Calculated properties

Calculations on osmium(VIII) oxide [I4̄2m] with r2SCAN+D3(BJ) yield a calculated min. direct gap of 3.812 eV.

Calculations on ordered HfS₁.₅Se₀.₅ [Pm] (biaxially strained by -0.75% in the (100) plane) with r2SCAN+D3(BJ)-ATM yield a calculated min. direct gap of 1.227 eV.

With r²SCAN, we obtain for lithium niobite [P6₃/mmc] (+2.4% biaxial strain in (112̄0), no Poisson relaxation) a calculated min. direct gap of 1.635 eV.

With B3PW91, we obtain for Mg2Zn3Te5 [I-4m2] a calculated min. direct gap of 2.692 eV.

Calculations on Al2 Mg2 Se3 Te2 [P3̄m1] with B1WC yield a calculated min. direct gap of 2.983 eV.

Calculations on Ag1 F2 Na1 [P2₁/m] with PBEsol+D3(BJ)+SOC yield a calculated min. direct gap of 1.128 eV.

With HSE06+D3(BJ), we obtain for antimony(III) selenide [P1̄] a calculated min. direct gap of 1.879 eV. When Sb2Se3 (Pnma) is measured, the smallest direct gap is 1.22 eV.

Calculations on Br1 Ca1 O6 Tl1 [P312] with PBEsol+D3(BJ) yield a calculated min. direct gap of 0.909 eV.

Calculations on Pt1 S3 Se3 Sn2 [Cm] (at a pressure of 2 GPa) with HSE yield a calculated min. direct gap of 1.807 eV.

With HISS, we obtain for Br6 Cs1 In2 La1 [R3] a calculated min. direct gap of 4.213 eV.

With HSE, we obtain for Ba1 Be2 P2 [I4/mmm] a calculated min. direct gap of 0.973 eV.

Calculations on tetrabromosilane [I4̄2m] (at a pressure of 4 GPa) with DFT-LDA yield a calculated min. direct gap of 3.531 eV.